1. ScRhCoSi₂ (scandium rhodium cobalt silicide) [C2, no. 5], -1% strain applied along the [100] axis: r2SCAN meta-GGA calculated Eg 0.0 eV
2. Fe₂GePY [I4mm, no. 107], +1.2% strain applied along the [110] axis: AM05 calculated Eg 0.0 eV
3. Ta2SnO6 [C2/c], at 10 GPa: HSE06 hybrid DFT calculated Eg 2.9 eV
4. C₃₂H₃₀O₈S₂ [P1̄, no. 2]: rev-vdW-DF2 calculated Eg 0.7 eV
5. As₂BrClSr₄ [P1̄, no. 2]: rSCAN calculated Eg 0.9 eV
6. Ti₄O₅ (titanium oxide) [I4/m, no. 87], +1% strain applied along the [001] axis: r2SCAN meta-GGA calculated Eg 0.0 eV
7. Ca5Bi2O2 [P4/mmm]: RS-DDH calculated Eg 1.2 eV
8. NbVO4 [Pmn21]: TM calculated Eg 0.0 eV
9. Cd2LaRh [Cmcm]: TM calculated Eg 0.0 eV
10. MnS6F2 [C2/m], spins ferromagnetic: HSE06 hybrid DFT calculated Eg 2.4 eV
11. B₂Ga₂P₃Sb [R3m, no. 160], +1.5% equibiaxial strain in (0001): HSE06 hybrid DFT calculated Eg 1.2 eV
12. AgAu₂Ba₄CuO₈ [I4/mmm, no. 139]: GGA-PBEsol calculated Eg 0.0 eV
13. PbNb₂O₆ (lead niobium oxide) [Pmma, no. 51]: vdW-DF2 calculated Eg 1.7 eV
14. ordered In₀.₈Al₀.₂As [Cm, no. 8]: WC (remark: doubtful: the gap is so narrow that the bands may be crossed or inverted) calculated Eg 0.1 eV
15. RuNi2Cu3 [Pm]: HSEsol calculated Eg 0.0 eV
16. ordered Zr₀.₅Ti₀.₅Se₃ [P1̄, no. 2], constrained to the ZrTiTe₆ lattice: rVV10 calculated Eg 0.7 eV
17. Ag₂BaMgO₈V₂ [P3̄, no. 147], -1.6% strain applied along the [0001] axis: HSE06 hybrid DFT calculated Eg 4.4 eV
18. ZrIr₈ intermetallic [I4/mmm, no. 139]: LAK calculated Eg 0.0 eV
19. C₃H₆MoN₂O₆ [P2₁/m, no. 11], pressurized to 1.5 GPa: evGW0@r2SCAN calculated Eg 6.0 eV
20. AgCu₂Al intermetallic [Pm, no. 6]: rSCAN calculated Eg 0.0 eV
21. CoN₂O₈Sr₂ [C2/m, no. 12], pressurized to 2 GPa: HSE06 hybrid DFT (remark: doubtful: the step to a band edge, which was taken from another method's bands, may not hold here) calculated Eg 3.4 eV
22. ScNi2 [Fd-3m], at 2.5 GPa: AM05 calculated Eg 0.0 eV
23. CH3Br [Cmc21]: HSE06+D3 calculated Eg 6.0 eV
24. MoPd₇ intermetallic [P6̄m2, no. 187]: HSE06 hybrid DFT calculated Eg 0.0 eV